V_Si near the interface of SiO$_{2}$ on the polar faces of 4H-SiC, 4H-SiC(000$\bar{1}$)/SiO$_{2}$, C face, interface 2, 1.3 Å inside the SiC, site coordination 4 C by hybrid DFT (HSE06) (remark: one site in one model; the defect moves or rebonds away from this site) -> total spin magnetic moment (q = +1) 1 Bohr magnetons, minimum C–C distance across the vacancy (q = +1) 1.55 Å, largest Hirshfeld-projected spin on any one atom, an C atom, charge state +1 0.47 Bohr magnetons